Crystal	Symmetry	Case	Functional	Remark	Result
the reaction Ti(CH3)Cl3* + SiH3* → Ti(CH3)Cl2* + SiH3Cl* on Si/Ti-terminated Ti5Si3(0001)	-	-	rev-vdW-DF2	this method missed its lab check; the program warned about an electronic state; a lower minimum lies just before the saddle; no saddle was found on the path	E_max(proposed path) − ΣE(separately adsorbed reactants) 1.15 eV
reaction cod* → cyclo[CH2CH2CHCHCH2CHCHCH]* + H* on Al/Cu-terminated η2-CuAl(001) (axes b < c < a)	-	cod: 1,5-cyclooctadiene	rev-vdW-DF2	-	stretched C-H bond length in the TS geometry (bond breaking) 1.81 Å; abs(ν_imag) at the TS, rigid slab 250 cm-1; net atomic Bader charges summed over the adsorbate in the transition state -1.89 e; zero-point energy correction to the forward activation energy -0.18 eV
hydroxylated monoclinic HfO2(-111), with 2.3 terminal OH and 2.3 bridging OH per nm²	-	O atom (in H3OSi; bonded to H and Si, and to Hf of the surface) of the adsorbed product of the step O-SiH2(NHtBu)* + H2O → O-SiH2(OH)* + tBuNH2 (earlier: SiH2(NHtBu)2 binds at O-H and loses NHtBu as tBuNH2), coverage 0.76 per nm²	HSE06 ΔSCF on r2SCAN+rVV10 geometries	its lab check passed, but had no case like this; the product may have lower forms	O 1s core-level binding energy (CLBE, from the surface's pre-adsorption vacuum level, aligned to one measured peak) 537.91 eV; O 1s CLS relative to the substrate component 2.71 eV
second transition state in the aqueous cleavage of the Si-O bond of Si(OSiH3)(OH)F-OSiH3 (a cluster model of SiO2) by HF with HCl	-	3 further explicit waters, etchant at 1 mol/L, its parts already together, associative path; at this point: H transfer	ωB97M-V/SMD//B3LYP-D4	-	Si-O WBO (bond to leaving group) 0.47; IAO-derived charge of the silicon center 1.97 e; net atomic charge of the leaving O from IAO population analysis -0.91 e
Ru	P63/mmc	ordered alloy with Ni on 1 of 16 Ru sites, neutral Ru15Ni cell of symmetry P-6m2, in tension along [0001], other stresses relaxed	GGA-PBEsol	not checked against measurements; earlier instabilities weren't tested; the pure host has one before its peak	ideal tensile strength σ_ideal at the first Cauchy stress maximum 39.8 GPa; ε_eng at peak tensile stress 11.2 %; relative change in ideal tensile strength (ITS) compared with the undoped material -16.5 %
amorphous 2:3:1 indium-gallium-zinc oxide	-	O atom (bonded to 1 In, 1 Ga and 1 Zn; 3.57 Å from the defect) at interstitial H (charge +1; as a hydroxyl; nearest metals Ga at 2.5 Å, In at 2.6 Å, In at 2.6 Å, In at 2.8 Å and Zn at 3.2 Å)	r²SCAN	not checked against measurements; a learned potential made the glass; includes a lasting rearrangement of the glass; without the cell's charged background, about 0.2 eV higher per unit of positive charge; with the core hole its sign may differ	initial-state oxygen 1s core-electron binding energy minus its mean value in the film without defects -0.19 eV; ΔEB(O 1s, initial state) with respect to the same site in the defect-free cell 0.10 eV
zirconium-doped wurtzite ZnO (2.08% of the cation sites) with 2.08% compensating cation vacancies	-	stress-free, one quasi-random Zn46ZrO48 cell, uniform polarization reversal through the layered hexagonal structure	r²SCAN	not checked against measurements	barrier height for polarization switching 92.8 meV per formula unit; end-point energy difference of the switching path (final minus initial) at fixed dopant arrangement 1.5 meV per formula unit; half of the polarisation reversal 2P_s along the c-axis 79.1 μC cm⁻²
(100) silicon substrate, originally bare with buckled dimers in a p(2×2) pattern, that has taken up 8.5 × 10¹⁴ Cl atoms cm⁻²	-	recoil ejection of SiCl2 from the surface, kick along the outward normal to the group SiCl2 as a whole, which has 2 Si-Si bonds to the surface and whose Si lies 3.57 Å below the highest atom, 1.18 nm² cell at 0 K	r²SCAN	-	mean Si-Si anchoring bond length, pre-kick 2.34 Å; ⟨d(Si-Cl)⟩ within the group before the kick 2.05 Å; group Bader charge q_Bader before recoil -0.33 e
monoclinic gallium sesquioxide	-	substitutional Li impurity at the Ga site paired with a substitutional S impurity at the O site (Li_Ga–S_O), charge -1, spin 1/2, on the Ga site with 4 O at a mean 1.84 Å and the O site with 3 Ga at a mean 1.91 Å, about Cs symmetry, nucleus: Ga with 4 O at 1.79 to 1.88 Å, 3.36 Å from the atom with the most spin, mean of 2 alike	r2SCAN on HSE06 geometries	this charge is never the stable one	⁶⁹Ga quadrupole coupling constant 22.3 MHz; site spin magnetisation (Voronoi-cell integration) -0.001 electrons
amorphous SiO2 bearing 2.1 trimethylsiloxy groups and 2.1 OH groups per nm²	-	etch step (*O)3Si(OSi(CH3)3) + HF(g) + HF(g) → (*O)2SiF(OSi(CH3)3) + *OH + HF(g) (HF breaking the Si-O back bond, with a second HF as the proton's relay), at the Si that starts bonded to O at 1.60, O at 1.60, O at 1.66 and O at 1.66 Å, whose 1.66 Å bond breaks, 1.45 nm² cell	transition-state theory on rev-vdW-DF2//r2SCAN+rVV10	r2SCAN+rVV10 missed its lab check on barriers; one patch of a glass that a learned potential made; one site of one small amorphous model; the reference surface relaxed to a lower form	log₁₀[k(25 °C)/s⁻¹] for reaction from the adsorbed complex -1.3; log₁₀[k(250 °C)/s⁻¹] for reaction from the adsorbed complex 3.9; log₁₀[k(600 °C)/s⁻¹] for reaction from the adsorbed complex 6.7
alpha-aluminum(III) oxide	-	substitutional Ga impurity at the Al site paired with a substitutional Y impurity at the Al site (Ga_Al–Y_Al), charge -1, spin 1/2, about C1 symmetry, nucleus: Y with 6 O at 2.03 to 2.34 Å, part of the defect, 2.75 Å from the atom with the most spin	DD-PBE0 on HSE06 geometries	this charge is never the stable one	site spin magnetisation (Voronoi-cell integration) 0.071 electrons
solute H atom at the (111) pure twist boundary (Σ7 CSL) in fcc Cu	-	one solute atom per 1.16 nm²	GGA-PBEsol	only its sign in r2SCAN was checked against measurements	change in ideal work of separation per segregant atom, Rice-Wang thermodynamic model, segregant at its most favourable site on either fracture surface (negative if embrittling) -0.52 eV
a-InZnO (In:Zn = 1:2)	-	O atom (neighbours Zn at 2.01 Å (which has 4 O), Zn at 2.04 Å (5 O), In at 2.16 Å (6 O), In at 2.17 Å (5 O)), defect-free, quenched sample 6, 1 eV broadening, energy scale calibrated to ZnO's measured peak	r2SCAN with a full core hole	not checked against measurements; a learned potential made the glass	maximum cross-section σ_max of the 1st of 2 O K-edge absorption peaks 0.84 Mb; O K-edge XAS peak cross-section (peak 2 of 2) 0.93 Mb
hafnium(IV) silicate	I41/amd, tetragonal	Si on the Hf site paired with a vacant Hf site (Si_Hf–Va_Hf), charge -4, C2 symmetry, local vibrational mode: the 2nd highest of 3 found about its light atoms, in a phonon gap	RPBE at r2SCAN's lattice	its lab check passed, but had no case like this	vibrational frequency in the harmonic approximation 750 cm-1
interstitial C near the SiO2/4H-SiC interfaces on both polar faces (model 3)	-	0.6 Å into the amorphous SiO2 from interface 2, the C face, (000-1), of 4H-SiC against SiO2, bonded to 1 C + 1 O at charge +2, bonded to 1 C + 1 H + 1 O + 1 Si at charge -2, Fermi level at the VBM of 4H-SiC, against graphite	r²SCAN	one site in one model; includes a wider rearrangement of the stack; not checked against measurements	formation energy of the +2 charge state 1.25 eV; formation energy of the +1 charge state 1.77 eV; formation energy of the 0 charge state 1.84 eV
the gas-phase abstraction Ru(acac)2(CO)2 + CH3 → Ru(CH3C(O)CHC(CH2)O)(acac)(CO)2 + CH4	-	acac: acetylacetonate	PBE0-D3(BJ)//ωB97X-D3(BJ)	the same calculation in ωB97M-V missed its lab check on activation energies	activation enthalpy ΔH‡ at 298 K for the doublet pathway from isolated reactants 21.1 kJ mol⁻¹
OH⁻ cleavage of the Si-O bond in SiH2(GeH3)-OH, a cluster model of SiGe, in aqueous solution	-	3 further explicit waters, etchant at 1 mol/L, associative path	LC-ωPBE-D3(BJ)/SMD//B3LYP-D4	this method missed its lab check; the change with temperature is unreliable	log10 of the per-bond transition state theory rate in s⁻¹ at 80 °C in 1 M etchant 3.7
cleavage by aqueous HF of the Si–O bond in the PSG cluster model SiF3-OPO(OH)2	-	3 further explicit waters, etchant at 1 mol/L, associative path	PBE0-D3(BJ)/SMD//B3LYP-D4	this method missed its lab check	G_rel of the product complex (25 °C, reference: infinitely separated reactants) -43.6 kJ mol⁻¹
single interstitial Y atom in a-SiOCN:H with 11% H	-	charge +2, Fermi level at mid-gap, mean over cells' lowest sites	DD-PBE0 on r2SCAN geometries	not checked against measurements; the glass is a bond-switching model	dissolution energy with respect to a free Y atom -4.22 eV
bare Ta(110) substrate	-	ordered monolayer of the phosphonic acid C11H25O3P (R-PO(OH)2 → RPO3H* + ½ H2, R = undecyl), 3.72 molecules per nm², 2 per cell	r2SCAN+rVV10 on rev-vdW-DF2 geometries	not checked against measurements	monolayer formation energy per molecule from the uncoated substrate and the vapor (negative values favorable) -4.25 eV; work function Φ of the uncoated substrate 5.00 eV
the reaction H2O* → OH* + H* on Mo(321) precovered with 1.2 PhEt per nm²	-	1.67 nm² cell, PhEt: ethylbenzene	harmonic transition-state theory on rev-vdW-DF2	this method missed its lab check on clean surfaces' barriers	log10 of the rate constant of the forward reaction in s⁻¹ at 200 °C 10.1; log10 of the rate constant of the forward reaction in s⁻¹ at 300 °C 10.6; log10 of the rate constant of the forward reaction in s⁻¹ at 400 °C 11.0; log10 of the reverse rate constant in s⁻¹ at 300 °C, per site at unit coverages -5.2
a Si vacancy near the interface of HfO2/SiO2 on Si(110)	-	4.4 Å into the Si from interface 4, the lower (110) face of Si against SiO2, at a site bonded to 4 Si	HSE06	one site in one model; one charge is only metastable; this method missed its lab check	(+2/+1) charge transition level above the Si VBM -0.38 eV; depth of the (+2/+1) transition level below the Si conduction band edge 1.51 eV; thermodynamic charge-state transition energy (+2/+1) measured from the valence band top of amorphous HfO2 2.19 eV; EC − Et (+2/+1, a-HfO2) 3.36 eV; thermodynamic charge-state transition energy (+2/+1) measured from the valence band top of amorphous SiO2 3.20 eV; EC − Et (+2/+1, a-SiO2) 4.27 eV
titanium–oxygen bond rupture by the combined action of HF and H3O⁺ in water for the Ti(OH)3–OSi(OH)3 cluster representing titanium silicate	-	3 further explicit waters, etchant at 1 mol/L, its parts already together, a path on which the metal first binds the new group	ωB97M-V/SMD//B3LYP-D4	this method missed its lab check; the change with temperature is unreliable; the metal has fewer neighbors than in many solids, so may react far more easily than its film; the metal may hold too few waters; ωB97M-V's barriers on metals are below measured ones; forms with a further bridge, which can be much lower, were left out	Gibbs free energy barrier at 80 °C (largest rise from the reactants or any preceding minimum) 38.5 kJ mol⁻¹; log10 of the pseudo-first-order Eyring rate constant per bond in s⁻¹ at 80 °C and 1 mol/L preassociated etchant 7.2
first transition state in water for Si-N bond scission in the SiN cluster model Si(NH2)(OH)2-N(SiH3)2 by H3PO4 in combination with H3O⁺	-	3 further explicit waters, etchant at 1 mol/L, its parts already together, associative path; at this point: Si-O forms	B3LYP-D4/C-PCM	-	Si–N_LG distance (LG: leaving group) 1.708 Å; modulus of the imaginary frequency ωi 66 cm-1; bond-forming Si–O distance 2.343 Å; angle between the incoming and leaving groups at the reaction center 83 deg
amorphous In2O3	-	O atom (bonded to 3 In at 2.03 to 2.17 Å), defect-free, quenched sample 7	LAK on r2SCAN geometries	such values missed their lab check; a learned potential made the glass; the sign means little, as η is near 1	oxygen-17 quadrupolar coupling C_Q -2.97 MHz
SiH2CH3 adsorbate on the Si-terminated (011) surface of IrSi (axis setting b < a < c) precovered with 19.1 Ir atoms per nm²	-	1.57 nm² cell	r2SCAN+rVV10//rev-vdW-DF2	the same calculation in rev-vdW-DF2 missed its lab check on clean surfaces; an adsorbed state may be short-lived	formation energy referenced to gas-phase CH4, SiH4 and H2 -1.39 eV; shift in adsorption energy vs. the clean surface (positive if weaker) 0.19 eV
AlN(0001) with a 3:4 ratio of adsorbed F to top-layer Al	-	C atom (bonded to 3 H and O) of intact adsorbed MeOH, coverage 1.00 per nm²	r2SCAN ΔSCF on r2SCAN+rVV10 geometries	its lab check passed, but had no case like this; the slab has an unscreened polarization field; the slab's own field lowers the top's lines by roughly 0.55 eV against the substrate's; a bond of the surface opens	C 1s core-level binding energy (CLBE, from the surface's pre-adsorption vacuum level, aligned to one measured peak) 292.71 eV
Ni at the Σ = 9 (221)[1-10] symmetric tilt grain boundary in fcc Rh	-	substituting for Rh, 2.31 solute atoms per nm²	LDA + Landauer transport	the same calculation in r2SCAN missed its lab check on pure metals' clean boundaries; what a magnetic solute adds depends strongly on the functional; the functionals differ on the solute's moment; may not be converged; its magnetic state is unsure	change in specific resistance relative to the clean grain boundary 0.042 fΩ m²; Sharvin-corrected specific resistance 0.448 fΩ m²; mean electron reflectivity 50.2 %; specific Landauer conductance (per unit area) 1.120 ×10¹⁵ S/m²
rutile-phase TiO2 in which, per 16 formula units, W occupies 2 of the Ti sites and 1 Ti site is left empty	-	lowest arrangement found, stress-free, space group Fmmm, the ideal rutile cell's axes a ≤ b, single domain at 0 K and fixed strain	LDA	the same calculation in r2SCAN+rVV10 missed its lab check; functionals disagree on whether it's polar; undoped rutile TiO2 comes out much too soft	mean static dielectric constant ε0 196; εa(0) 150; εb(0) 150; static permittivity parallel to the c axis 288
hydroxylated wurtzite ZnO(10-10) (OH_t 3.0 nm⁻², OH_br 3.0 nm⁻², H2O 3.0 nm⁻²)	-	adsorbed product of the step O-H* + AlMe3 → O-AlMe2* + CH4, coverage 0.75 per nm²	r2SCAN on r2SCAN+rVV10 geometries	the product may have lower forms	vacuum level (VL) shift due to the adsorbate, referenced to the adsorbate-free surface 0.38 eV
aqueous-phase Sc–O bond scission by HF + H3O⁺ in the Sc2O3 model cluster ScCl2(H2O)-OSc(OH)2(H2O)	-	3 further explicit waters, etchant at 1 mol/L, its parts already together, a path on which the metal first binds the new group	PBE0-D3(BJ)/SMD//B3LYP-D4	this method missed its lab check; the change with temperature is unreliable; the metal has fewer neighbors than in many solids, so may react far more easily than its film; the metal may hold too few waters; ωB97M-V's barriers on metals are below measured ones; forms with a further bridge, which can be much lower, were left out	log10 of the pseudo-first-order Eyring rate constant per bond in s⁻¹ at 80 °C and 1 mol/L preassociated etchant 6.1
NiF2(110)	-	reaction Ni* + pyridine(g) → Ni(py)* (py = pyridine) at a top Ni atom (originally bonded to 5 F), 1.20 nm² cell	rev-vdW-DF2//r2SCAN+rVV10	not checked against measurements	reaction energy ΔE for taking up the ligand -1.85 eV